cubic Co₄FeNb in F4̄3m, neutral Nb vacancy, 24-atom cell, from the pure elements by N12 -> E_form 4.35 eV
monoclinic ZnCdMg₂Te₄ in Cm, neutral Mg-on-Cd antisite defect, 32-atom cell, from the pure elements by PBEsol+D3 (remark: doubtful: it includes the strain energy of another functional's geometry) -> E_form -0.91 eV
tetragonal ZnLa₂Ca in P4/mmm, neutral La-on-Ca antisite defect, 32-atom cell, from the pure elements by r²SCAN+D3(BJ) -> E_form 0.14 eV
SnSiGe2 in P3m1, neutral Ge-on-Si antisite (next to 1 Ge and 3 Sn), 32-atom cell, from the pure elements by MACE-MPA-0 (machine-learned potential) -> E_form -0.18 eV
hexagonal ZnHf₅Sb₃ in P6₃/mcm, neutral Hf vacancy (7-fold site), 36-atom cell, from the pure elements by optPBE-vdW (remark: doubtful: it includes the strain energy of another functional's geometry) -> E_form 1.04 eV
tetragonal InNi₅P in P4/mmm, neutral Ni vacancy (12-fold site), 28-atom cell, from the pure elements by vdW-DF2 (remark: doubtful: it includes the strain energy of another functional's geometry) -> E_form -0.30 eV
trigonal Co₇Ge₂Si₂ in P3m1, neutral Si vacancy (8-fold site), 33-atom cell, from the pure elements by DFT (PBEsol) -> E_form 2.14 eV
monoclinic Hg₂TeBr₃ in P2₁/c, neutral Hg vacancy (4-fold site), 24-atom cell, from the pure elements by TM (remark: doubtful: it includes the strain energy of another functional's geometry) -> E_form 1.57 eV